Simulation summary

With GGA-PBE, we obtain for BiTiO3 in R3m a density of states within about 0.2 eV of the Fermi level of 0.603 states/eV per atom. Calculations on TiWO₅ in I4mm (under 3 GPa) with PET-MAD-S 1.6+D3(BJ) (machine-learned potential) yield a volume of 16.7 Å³/atom. Calculations on Ga₃N₂P in Amm2 with PBE+D3(BJ)+SOC yield a theoretical band gap of 0.00 eV. Calculations on TiMo3S8 in P-6m2 (-3% biaxial strain in the (0001) plane) with r²SCAN+rVV10 (remark: doubtful: the average over energy may be far from the value at the Fermi level itself, and can even change the other way) yield a density of states within about 0.4 eV of the Fermi level of 0.115 states/eV per atom.